With transition-state theory on r2SCAN+rVV10, we obtain for an isolated W adatom on Cu(100) whose top layer contains Pt at a fraction of 1/4 (remark: not checked against measurements; a lower route may have been missed; a lower site may have been missed; the adatom is metastable, as it's lower once it enters or rearranges the surface; functionals disagree on its spin; the added element's arrangement is assumed; the prefactor is assumed, and may be tenfold off) a k_hop per path along the easiest direction (T = 25 °C) of 0.79 s⁻¹, a k_hop per path along the easiest direction (T = 100 °C) of 390 s⁻¹, a k_hop per path along the easiest direction (T = 250 °C) of 490000 s⁻¹ and a k_hop per path along the easiest direction (T = 400 °C) of 2.7e+07 s⁻¹.